{"formula": "ZrO2", "sg": "P42/nmc", "case": "Cu migration by the interstitial mechanism, tetragonal, charge +2, unpaired electrons: 1", "xc": "r²SCAN", "remark": "r2SCAN's barrier changed by +0.36 eV from the smaller supercell to the larger, so it may not be converged in the cell's size; With this defect the whole of the smaller supercell can distort from the tetragonal structure, and fall in r2SCAN by 0.7 eV; The lowest form's or the saddle's largest moves, in the smaller cell and then in HSE06, add up to over 0.8 Å, so HSE06's value is less sure", "migration barrier for 3D percolation [eV]": 1.98}